Computed values

DFT (PBEsol) predicts that a sheet of AgAs2BiSe6 (on the lattice of AgP2BiSe6) (remark: doubtful) has an electron affinity of 4.87 eV.
DFT (r2SCAN) predicts that a nanosheet of BiOI (+0.75% biaxial strain in its plane) has an electron affinity of 4.83 eV.
DFT (PBEsol) gives a sheet of Sb4S3Se3 (remark: doubtful) an electron affinity of 4.52 eV.
DFT (LDA) predicts that a nanosheet of BiSbTe3 has an electron affinity of 4.61 eV.
optPBE-vdW gives a sheet of SnMoS4 (+3.2% biaxial strain in its plane) an electron affinity of 6.03 eV.
DFT (r2SCAN) predicts that a sheet of Hf4Se3Te5 (+0.75% biaxial strain in its plane) has an electron affinity of 4.73 eV.
HSE06@PBE predicts that a nanosheet of InGa2TeSe2 (+2% uniaxial strain in its plane, at right angles to a shortest lattice vector) (remark: doubtful) has an electron affinity of 3.85 eV.
DFT (LDA) gives a nanosheet of ZrS2 an electron affinity of 5.53 eV.
DFT (LDA) predicts that a sheet of CdSn5O6 (-1.6% biaxial strain in its plane) (remark: doubtful) has an electron affinity of 3.77 eV.
MS2 predicts that a sheet of CdI2 has an electron affinity of 3.76 eV.
DFT (LDA) gives a nanosheet of SbTeCl (remark: doubtful) an electron affinity of 4.11 eV.
HSE06@PBE gives a sheet of WSeTe (remark: doubtful) an electron affinity of 2.98 eV.